Calculated properties

When MoSTe in #164 is calculated with PBE+D3(BJ), the lattice constant a is 3.320 Å, the lattice constant c is 12.93 Å, the density is 6.878 g/cm³ and the mean distance to the nearest neighbour is 2.515 Å.
We ran DFT-PBE on Ge2SiN4 in #160 and found that its lattice constant a is 5.757 Å, its lattice constant c is 14.09 Å, its density is 5.651 g/cm³ and its mean distance to the nearest neighbour is 1.882 Å.